DFT results

At the r²SCAN level, PbRb2F2Cl2 (I4/mmm) shows an energy of formation of -2.34 eV per atom.